compound & space group & system & method & remark & result \\
\hline
wurtzite aluminum nitride & P6$_3$mc, #186 & C–Li defect pair (C$_\text{N}$–Li$_\text{Al}$), charge -2, C3v symmetry, local vibrational mode: the only one, mostly of atoms other than the defect's C and Li, in a phonon gap & r²SCAN & - & kinetic energy distribution (KED) fraction for one nitrogen atom in the vicinity of the defect 0.16; fraction of the mode's kinetic energy on an N atom 2.00 Å from the defect's Li (larger fraction of 2 such atoms) 0.13; kinetic energy distribution (KED) fraction for one aluminum atom in the vicinity of the defect 0.07; mode kinetic energy fraction on N at 2.00 Å from the defect Li atom (lower value of 2 such neighbors) 0.06; KE(defect C)/KE(mode) 0.03; fraction of the mode's kinetic energy on one N atom 1.99 Å from the defect Li atom 0.03 \\
2H-molybdenum disulphide & P6$_3$/mmc, #194 & N–Ta defect pair (N$_\text{S}$–Ta$_\text{Mo}$), 2H polytype, at the measured lattice, charge -1, Cs symmetry, local vibrational mode: the 2nd highest of 3 & r²SCAN & - & KE(defect N)/KE(mode) 0.91; kinetic energy fraction of the mode localized on the larger contributor of the 2 Mo neighbors at 2.01 Å from the defect N 0.03; fraction of the mode's kinetic energy on a Mo atom 2.01 Å from the defect's N atom (smaller fraction of 2 such atoms) 0.03; angle between the c axis and the displacement of the defect N atom 57 deg \\
diamond-cubic germanium & - & N–O defect pair (N$_\text{Ge}$–O$_\text{i}$), at the measured lattice, charge 0, C1 symmetry, local vibrational mode: the 3rd highest of 4 & r²SCAN & the cell may be too small & KE(defect N)/KE(mode) 0.90; mode KE fraction on one Ge (1.76 Å from defect O) 0.05; mode KE fraction on one Ge (1.99 Å from defect N) 0.02; mode KE fraction on one Ge (1.93 Å from defect N) 0.02; angular deviation from ⟨110⟩ of the motion of the nitrogen atom in the defect 25 deg \\
wurtzite zinc(II) oxide & - & Li–Si defect pair (Li$_\text{Zn}$–Si$_\text{Zn}$), charge +1, Cs symmetry, local vibrational mode: the 2nd highest of 8 found about its light atoms, mainly a stretch of O-Si & r²SCAN & further local modes may be missing & KE(defect Si)/KE(mode) 0.44; fraction of the mode's kinetic energy on one O atom 1.66 Å from the defect Si atom 0.36; fraction of the mode's kinetic energy on an O atom 1.67 Å from the defect's Si (larger fraction of 2 such atoms) 0.09; mode kinetic energy fraction on O at 1.67 Å from the defect Si atom (lower value of 2 such neighbors) 0.05; fraction of the mode's kinetic energy on one O atom 1.64 Å from the defect Si atom 0.02; angle between the c axis and the displacement of the defect Si atom 82 deg \\
hafnium orthosilicate & I4$_1$/amd, #141 & B–Si defect pair (B$_\text{Si}$–Si$_\text{Hf}$), charge -2, Cs symmetry, local vibrational mode: the 3rd highest of 3, in a phonon gap & r²SCAN & - & KE(defect B)/KE(mode) 0.44; fraction of the mode's kinetic energy on an O atom 1.55 Å from the defect's B (larger fraction of 2 such atoms) 0.13; mode kinetic energy fraction on O at 1.55 Å from the defect B atom (lower value of 2 such neighbors) 0.13; kinetic energy distribution (KED) fraction for one silicon atom in the vicinity of the defect 0.08; fraction of the mode's kinetic energy on an O atom 1.46 Å from the defect's B (larger fraction of 2 such atoms) 0.03; mode kinetic energy fraction on O at 1.46 Å from the defect B atom (lower value of 2 such neighbors) 0.03 \\
zincblende gallium(III) arsenide & F$\bar{4}$3m, #216 & O–H defect pair (O$_\text{As}$–H$_\text{i}$), charge 0, C3v symmetry, local vibrational mode: the 2nd highest of 4, shared by the defect's O and H, 2-fold degenerate & r²SCAN & the cell may be too small & KE(defect H)/KE(mode) 0.73; KE(defect O)/KE(mode) 0.21 \\